Q: What does r2SCAN+rVV10 give for Sc-doped layered hexagonal ZnO with charge-compensating cation vacancies (Sc on 4.17%, vacancies on 2.08% of cation sites), layers held flat (zero pressure, one Zn45Sc2O48 SQS)?
A: The V per cation is 22.53 Å3 and the unit-cell c/a ratio is 1.298.

Q: What does RPBE//r2SCAN+rVV10 give for the removal of one surface atom as H2O(g) on initially clean amorphous InGaZnO4 after adsorption of 6.0 HBr/nm² (1.16 nm² supercell) (remark: not checked against measurements; a rebuilt layer, which a real surface needn't reach; an upper bound; one patch of a glass that a learned potential made)?
A: The energy required for removal at the least strongly held site found, any ligands being taken from the surface is 0.81 eV.

Q: What does DFT-HSE06 give for Pt at an interstitial site in t-ZrO2?
A: The r_min(Pt–O), charge state q = +5 is 1.95 angstrom, the r_min(Pt–O), charge state q = +4 is 1.98 angstrom, the r_min(Pt–O), charge state q = +2 is 1.96 angstrom and the r_min(Pt–O), charge state q = 0 is 1.96 angstrom.

Task: estimate the rev-vdW-DF2 result for the reaction Ru(EtCp)(dmpd)* + O* → Ru(CH3C(CH2)CHC(CH2)CH2)(EtCp)* + OH* on Ru(10-15) (dmpd: 2,4-dimethylpentadienyl) (remark: the barrier may be too low, as DFT didn't follow the whole path; the barrier may be far too high, as the path may not begin at the reactant's lowest pose).
Answer: length of the breaking C-H bond in the transition state 1.59 angstrom, H-O separation at the saddle point for the nascent bond 1.10 angstrom, imaginary frequency of the transition state (magnitude, rigid slab) 613 1/cm, Bader charge on the adsorbate in the transition state (net) -1.57 e and ΔZPE‡ (forward) -0.26 eV

Q: What does DFT-r2SCAN give for the γ-line for a rigid shift of 1/2[1-10] on the (111) plane of Cu3 Pd1 in Pm-3m, no. 221 (interlayer distance across the slip plane: 2.12 Å)?
A: The magnitude of the slip vector is 2.597 angstrom.

Q: What does transition-state theory on ωB97M-V//r2SCAN+rVV10 give for HfCl4 adsorbed on a full inhibitor layer of benzotriazole (bound by benzotriazole + OH* → C6H4N3* + H2O; 2.1 per nm²) on amorphous SiO2 with 4.1 OH/nm² (surface cell area 1.45 nm²) (remark: not checked against measurements; one patch of a glass that a learned potential made; the slab has a lower form; with estimated vibrations)?
A: The kB T² d ln k_des/dT for molecular desorption at 250 °C is 1.23 eV, the 150 °C rate constant for desorption as the intact molecule, as log10(k/s⁻¹) is 2.7, the 250 °C rate constant for desorption as the intact molecule, as log10(k/s⁻¹) is 5.5 and the 350 °C rate constant for desorption as the intact molecule, as log10(k/s⁻¹) is 7.4.

Q: What does RPBE ΔSCF on r2SCAN+rVV10 geometries give for a C atom (bonded to H, 2 C and Pt, and to Ir of the surface) of intact adsorbed Pt(MeCp)Me3 on clean Ir(111) (at a coverage of 0.98/nm²) (remark: not checked against measurements)?
A: The core-level C 1s binding-energy shift (relative to C bonded to H, 2 C and Pt in gaseous Pt(MeCp)Me3, 1.41, 1.43 and 2.33 Å from its heavy neighbours, after adding the adsorbate-free surface's work function) is -0.51 eV.

Task: estimate the ωB97M-V with measured sublimation enthalpies and rev-vdW-DF2's formation energy of the solid result for the gas-to-solid reaction forming one TaSi2(s) from TaBr5(g) and 9/4 Si2H6(g), with 5/2 SiBr2(g) and 27/4 H2(g) as by-products (remark: this method missed its lab check).
Answer: ΔH_rxn(298 K) 0.67 eV

Q: What does r2SCAN+rVV10 give for the reaction Ge-O + H2O → Ge-OH + H-O of one molecule with one Ge-O bond in amorphous GeO2 (at one 1.75 Å bond picked as typical, with the attacked Ge bonded to 4 O, and the leaving O to 2 Ge at an angle of 132° to the bond) (remark: a learned potential made the glass; other bonds change too)?
A: The ΔZPE of the pre-reaction complex (vs. free molecule + bare glass) is 0.11 eV.

Task: estimate the ωB97X-D3(BJ) result for gaseous CF3CHO (name: trifluoroacetaldehyde).
Answer: min. signed Hirshfeld charge on one F atom -0.08 e, most positive fluorine Hirshfeld atomic charge -0.06 e, q_Hirshfeld of the C atom not bonded to H 0.21 e, total Hirshfeld charge of the CH moiety 0.20 e and Hirshfeld charge on O -0.19 e

Task: estimate the ωB97M-V//ωB97X-D3(BJ) result for the product complex for the gas-phase ligand-exchange reaction WF6 + AlCl3 → WClF5 + AlCl2F (calculated as a singlet) (remark: not checked against measurements).
Answer: ΔH_298 with respect to the isolated reactants -44.1 kJ/mol

Task: estimate the r2SCAN on r2SCAN+rVV10 geometries result for a surface Si atom (bonded to 4 Ni and Si, and to C of the adsorbate; 0.2 Å above the adsorbate-free surface's top heavy atom; one of 2 alike) beside reacted InMe3 (split into CH3In (on Ni and Si) and 2 × CH3 (on Si)) on clean NiSi(010) (Pnma setting, b the shortest axis) (at a coverage of 0.89/nm²) (remark: the thin slab distorts; the surface is metastable, as it has a lower form; other products may be lower).
Answer: Si Bader charge (ground state) 1.06 e, Bader charge on Si in the core-hole state, including the charge of the hole 0.11 e and range of initial-state Si 2p3/2 core-level shifts among like atoms (max − min) 0.10 eV

Q: What does RPBE//rev-vdW-DF2 give for the reaction CH3OH* → CH2OH* + H* on Rh(111) precovered with 6.0 CO per nm² (1.01 nm² cell) (remark: not checked against measurements)?
A: The energy change of the surface reaction, each species adsorbed on its own is 0.25 eV.

Q: What does HSE06//r2SCAN+rVV10 give for the reaction 1/2 H2(g) → H(surface) on bare AlN(10-10) following hydrogen adsorption, 19.4 × 10¹⁴ cm⁻² H added (0.93 nm² supercell) (remark: not checked against measurements; a rebuilt layer, which a real surface needn't reach)?
A: The mean reaction energy between zero coverage and this coverage is -0.40 eV and the mean differential reaction energy over the coverage step from 13.0 per nm² to this coverage is 0.49 eV.

Task: estimate the rev-vdW-DF2 result for SiH2I2 adsorbed on Si-terminated ZrSi2(021) (axes c < a < b) (remark: some starts fell apart, so it may be short-lived).
Answer: vibrational zero-point energy change accompanying adsorption 0 eV, q_ads (Bader) -0.03 e, Δφ on adsorption at 0.92 nm² per adsorbate -0.86 eV and ω_max of the adsorbate (harmonic) 2181 1/cm

Q: What does r2SCAN+rVV10 give for a full inhibitor layer of pyridine (bound by pyridine → pyridine*) on amorphous HfO2 with 6.7 OH/nm² (grafting density 1.7 molecules/nm², 1.19 nm² simulation cell) (remark: one more molecule would fit; one patch of a glass that a learned potential made; this layer may not form)?
A: The average length of the N–Hf bonds anchoring the molecules to the surface is 2.47 angstrom, the average Bader charge on each molecule's largest adsorbed fragment is 0.04 e and the Δμz of the cell relative to the uninhibited surface, with z along the outward normal and positive meaning positive end outward is 0.81 e Å.

Q: What does PBEsol ΔSCF on r2SCAN+rVV10 geometries give for a C atom (in C5H5Mg; bonded to H, 2 C and Mg; one of 5 alike) of reacted MgCp2 (split into C5H5Mg (on Co) and C5H5 (on Co)) on clean Co(0001) (at a coverage of 1.19/nm²) (remark: its lab check passed, but had no case like this; other products may be lower; the hole is probably overscreened in this small cell; a charge-transfer final state, so the main line may lie higher)?
A: The C 1s BE (vs. EF, one-point calibration to experiment) is 284.57 eV.

Q: What does harmonic transition-state theory on rev-vdW-DF2 give for the reaction AlCl4* → AlCl3* + Cl* on Al/Ir-terminated IrAl(110) (remark: this method missed its lab check on barriers; an earlier saddle may be higher)?
A: The log10 of the forward rate constant in s⁻¹ at 200 °C is 10.3, the log10 of the forward rate constant in s⁻¹ at 300 °C is 10.7, the log10 of the forward rate constant in s⁻¹ at 400 °C is 11.0 and the log₁₀(k_−1/s⁻¹), reverse step, per site with θ = 1 for each reacting adsorbate, T = 300 °C is 5.5.

Task: estimate the r2SCAN+rVV10 result for the reaction N-H* + SiMe2(NMe2)2 → N-SiMe(NMe2)2* + CH4 (first ligand exchange) on β-Si3N4 (0001) surface with NH2 and NH densities of 6.0 and 6.0 nm⁻², respectively (1.50 nm² supercell).
Answer: qB(reacting N, TS) -1.82 e, qB(reacting H, TS) 0.46 e, qB(reacting Si, TS) 3.08 e and qB(reacting C, TS) -0.43 e

Q: What does scalar-relativistic r2SCAN give for the isolated neutral Ar–Ni diatomic system (spin-polarized (unrestricted), lowest state found)?
A: The ⟨S²⟩ at 1.8 Å is 0.25, the ⟨S²⟩ at 2 Å is 2.01, the ⟨S²⟩ at 2.2 Å is 2.01, the ⟨S²⟩ at 2.4 Å is 2.01, the ⟨S²⟩ at 2.6 Å is 2.01 and the ⟨S²⟩ at 2.8 Å is 2.01.

Task: estimate the r2SCAN+rVV10 result for one Cu atom on free-standing pristine monolayer InSe (at its deepest site).
Answer: out-of-plane distance from the centre plane of the sheet 0.42 angstrom, Bader charge of Cu -0.17 e, Hirshfeld-partitioned spin magnetization on Cu 0.08 Bohr magnetons, net spin magnetization 1 Bohr magnetons, minimum Cu–Se separation 2.50 angstrom and minimum Cu–In separation 2.69 angstrom

Task: estimate the DFT-HSE06 result for Fe on Si's site in diamond cubic Si in Fd-3m (charge 0, spin 2, about Cs symmetry, nucleus: Si with 4 Si at 2.33 to 2.36 Å, 3.9 Å from the atom with the most spin, mean of 2 alike).
Answer: N↑ − N↓ in the atom's Voronoi cell 0.026 electrons, spin-up minus spin-down s occupation in the atom's PAW sphere 0.002 electrons, spin-up minus spin-down p occupation in the atom's PAW sphere 0.007 electrons and integrated d spin density inside the atomic PAW sphere 0.002 electrons

Task: estimate the PBE0-D3(BJ)//ωB97X-D3(BJ) result for the gas-phase dissociative ionization e⁻ + In(MeCp)Me → In(MeCp)⁺ + CH3 + 2 e⁻ (remark: not checked against measurements; a structure keeps a stray imaginary mode).
Answer: thermodynamic threshold (T = 0 K) 7.67 eV

Q: What does ωB97M-V/SMD//B3LYP-D4 give for the aqueous cleavage of the Si-O bond of Si(OSiH3)(OH)2-OSiH3 (a cluster model of SiO2) by F⁻ with NH4⁺ (3 further explicit waters, etchant at 1 mol/L, its parts already together, associative path) (remark: this method missed its lab check)?
A: The electronic energy ΔE of the prereaction complex referenced to the free reactants is -55.3 kJ/mol, the electronic energy of the first transition state (Si-F bond formation) relative to the separated reactants is -40.9 kJ/mol, the electronic energy of INT (adduct) relative to infinitely separated reactants is -56.3 kJ/mol, the electronic energy of TS2 (Si-O bond cleavage) relative to the separated reactants is -15.1 kJ/mol and the electronic energy of the exit-channel complex relative to the separated-reactant asymptote is -34.1 kJ/mol.